Calculations on the band of the symmetric C-H stretch of CH2 bonded to C and N (one mode per cell) at the reacting site after the step O-H* + (O)2Hf(NEtMe)2* → (O)3Hf(NEtMe)* + HNEtMe (earlier: Hf(NEtMe)4 binds at O-H and loses NEtMe as HNEtMe, then the grafted group loses NEtMe as HNEtMe to another O-H) on a-SiO2 (4.1 OH/nm²) (in-plane cell area of 1.5 nm²) with rev-vdW-DF2 (remark: not checked against measurements; one small patch, and a learned potential made the glass; the product may have lower forms) yield an I_IR per cell (E ⊥ surface) of 14 km/mol.